[r2SCAN+rVV10] wurtzite MgO with 6 Be for Mg in 16 formula units, lowest arrangement found, stress-free, space group P1 (remark: not checked against measurements; the wurtzite cell's phonons weren't tested): mean bond length of Mg = 1.998 Å, effective coordination number of Mg = 4.3, mean bond length of Be = 1.660 Å, effective coordination number of Be = 3.9